First-principles data

With detailed balance with unit sticking on rev-vdW-DF2, we obtain for Al(N(CH3)2)2Cp adsorbed on Al-terminated D023-ZrAl3(110) (remark: this method missed its lab check on binding energies) a log10 of the desorption rate constant in s⁻¹ at 200 °C of -10.9, a log10 of the desorption rate constant in s⁻¹ at 300 °C of -5.3 and a log10 of the desorption rate constant in s⁻¹ at 400 °C of -1.5.